Simulation summary

## AuCoF6 (P-1)
rMS-RPBEl results
remark: doubtful
electron effective mass: 3.24 m_0

## monoclinic RbNaMgO₂(001) surface (C2/c), 9.3 Å film
DFT-LDA results
ionization energy: 3.80 eV